When a Ga atom (bonded to 4 O at 1.83 to 1.90 Å) (the higher in coupling of 2 such) in Ga2O3 (amorphous) (melt-quench model no. 1, without defects) is calculated with HSE06 on r2SCAN geometries (remark: such values missed their lab check; a learned potential made the glass), the quadrupole coupling C_Q of ⁷¹Ga is -21.2 MHz.
We ran r2SCAN+rVV10 on an N atom (in C6H20HfLaN3O2; bonded to 2 C and Hf; one of 2 alike) of the adsorbed product of the step La-O-H* + Hf(NMe2)4 → La-O-Hf(NMe2)3* + HNMe2 (earlier: LaCp3 binds at O-H and loses Cp as CpH, then H2O replaces the grafted group's Cp with OH, releasing CpH (twice)) on hydroxylated α-cristobalite SiO2(101) (single silanols, 4.9 OH/nm²) (θ = 0.61 nm⁻²) (remark: the product may have lower forms) and found that its bond length N-C is 1.45 Å, its bond length N-Hf is 2.04 Å and its height above the adsorbate-free surface's top heavy atom is 2.4 Å.
We ran LAK ΔSCF on r2SCAN geometries on an O atom (of a hydroxyl; neighbours Zn at 1.96 Å (which has 5 O), Zn at 2.11 Å (5 O), In at 2.26 Å (5 O); H at 0.974 Å; 0.97 Å from the defect) at interstitial H (charge +1; as a hydroxyl; nearest metals Zn at 2.3 Å, Zn at 2.4 Å, In at 2.5 Å, Ga at 2.7 Å and Ga at 3.4 Å) in amorphous InGaZnO4 with a low mass density of 5.53 g cm⁻³ (remark: a learned potential made the glass; without the cell's charged background, about 0.2 eV higher per unit of positive charge) and found that its core-level O 1s binding-energy shift (relative to its element's mean in the defect-free film) is 1.74 eV.
We ran HISS on F on O's site next to a vacancy of O in monoclinic HfO2 [P21/c] (on the O site with 4 Hf neighbours at a mean 2.20 Å and the O site with 3 Hf neighbours at a mean 2.08 Å, net spin 0 μB at charge -1 and 1 μB at charge -2) (remark: a lower electronic state was found; from an extrapolated curve; such values missed their lab check) and found that its relaxation energy (charge -2, from the geometry of charge -1) is 0.77 eV and its Huang Rhys factor (charge -2, from the geometry of charge -1) is 22.
When a wurtzite Al0.67Sc0.33N(0001) film sandwiched between two Pt(111) electrodes under short-circuit boundary conditions (8 cation planes thick, ordered alloy with zigzag chains of the rarer cation, fcc Pt strained to fit the film, abrupt single-domain model, with Si in place of all the outermost cations at its top interface, at the bottom electrode) is calculated with RPBE on r2SCAN+rVV10 geometries (remark: the same calculation in r2SCAN+rVV10 missed its lab check; an electrode reconstructed; includes any change in the interface's bonding), the change in the electron barrier on polarization switching (pointing away from the electrode minus toward it) is -0.38 eV.
When conversion of the ring species cyclo[C(CH2CH3)CH2CH2CH2CH]* to cyclo[C(CH2CH3)CH2CH2CHCH]* with release of H* onto Ru(10-15) is calculated with optB88-vdW//rev-vdW-DF2 (remark: the same calculation in rev-vdW-DF2 missed its lab check), the activation barrier from the adsorbed reactant is 0.25 eV and the energy of the transition state relative to the gas-phase reactant is -1.85 eV.
When gaseous WH2F3 (name: trifluorodihydridotungsten) is calculated with ωB97M-V//ωB97X-D3(BJ) (remark: not checked against measurements; a ground state's spin is unsure; spin-contaminated), the adiabatic electron affinity is 2.23 eV and the anion vertical detachment energy is 2.57 eV.
When the gas-phase reaction ZnMe(Me-amd) → ZnMe + Me-amd (Me-amd: N,N'-dimethylacetamidinato) is calculated with a collision-limit estimate on ωB97M-V//PBE0-D3(BJ) (remark: not checked against measurements; unsure, as CCSD(T) disagrees), the log10 of an upper bound on the high-pressure rate constant in s⁻¹ (200 °C) is -21.1, the log10 of an upper bound on the high-pressure rate constant in s⁻¹ (300 °C) is -14.2 and the log10 of an upper bound on the high-pressure rate constant in s⁻¹ (400 °C) is -9.3.